Calculated properties

nickel at the Σ13 (431)[-111] symmetric tilt boundary of body-centered cubic Mo, one solute per 1.01 nm² of GB, occupying the most loosely packed Mo site | r²SCAN (remark: this method missed its lab check) | E$_{seg}$ relative to a substitutional site in bulk Mo (negative if bound): -0.04 eV